{"compound": "Zr2VNi3", "space_group": "R-3m", "method": "r2SCAN", "lattice constant a [Å]": 5.036, "lattice constant c [Å]": 11.87, "density [g/cm³]": 7.823, "mean distance to the nearest neighbour [Å]": 2.577}
{"compound": "MnFePt2Ni4", "space_group": "Pmm2, orthorhombic", "system": "+1.6% biaxial strain parallel to (001)", "method": "BEEF-vdW", "net moment [μB/atom]": 1.2}
{"compound": "Sc2RuIr", "space_group": "Fm-3m, cubic", "method": "HSE06", "calculated band gap [eV]": 0.0}
{"compound": "Sc2Si3", "space_group": "Immm, orthorhombic", "method": "r2SCAN", "volume [Å³/atom]": 17}
{"compound": "Au2CdSiSeTe3", "space_group": "P1, triclinic", "method": "LDA", "calculated band gap [eV]": 0.5}
{"compound": "ScGeBiTe4", "system": "2D form, +1.5% in-plane biaxial strain", "method": "HSE06", "remark": "doubtful", "electron affinity [eV]": 5.1}
{"compound": "LaCo2Ga", "space_group": "P63/mmc, hexagonal", "method": "BEEF-vdW", "remark": "doubtful", "density of states within about 0.2 eV of the Fermi level [states/eV per atom]": 1.183}
{"compound": "HfNb2TiO8", "space_group": "P2/m, monoclinic", "method": "WC", "net moment [μB/atom]": 0.1}
{"compound": "Ba3HfMn2O9", "space_group": "P-3m1, trigonal", "system": "under +1.5% shear between [0001] and [11-20]", "method": "mBJ", "largest spin moment on one atom [μB]": 2.509}
{"compound": "Hf2VTiO8", "space_group": "C222, orthorhombic", "method": "r2SCAN", "net moment [μB/atom]": 0.1}
{"compound": "Y6Co4AgAu", "space_group": "I4/mmm, tetragonal", "method": "PBEsol", "elastic constant C13 [GPa]": 67.24, "elastic constant C33 [GPa]": 146.7, "elastic constant C44 [GPa]": 34.42, "largest spin moment on one atom [μB]": 0.617, "Poisson's ratio (Hill average)": 0.319, "longitudinal speed of sound in a polycrystal [km/s]": 4.292}
{"compound": "Cu2Al", "space_group": "I4/mmm", "system": "on the lattice of Ni2Al", "method": "SOGGA11", "calculated band gap [eV]": 0.0}
{"compound": "MgRuCuZn", "space_group": "Pmmm, orthorhombic", "system": "+3.6% biaxial strain parallel to (001)", "method": "vdW-DF2", "volume [Å³/atom]": 16}
{"compound": "KGaSe2", "space_group": "I-42d", "system": "on the lattice of KInSe2", "method": "LDA", "remark": "doubtful: it relaxed to a cell whose proportions differ from the given one's by over 8%", "calculated smallest direct gap [eV]": 1.442}
{"compound": "BeHgZn2Se4", "space_group": "R3m", "system": "+3% uniaxial strain along [0001], other dimensions held", "method": "HSE06", "calculated smallest direct gap [eV]": 1.106}
{"compound": "Co5CuAl6", "space_group": "Cmmm, orthorhombic", "method": "SevenNet-0 (machine-learned potential)", "volume [Å³/atom]": 12}